DFT results

| formula | symmetry | theory | softest optical mode frequency at q = 0 (negative if unstable) [cm^-1] |
|---|---|---|---|
| ZnSnN2 | P3m1 | DFT (LDA) | 91.94 |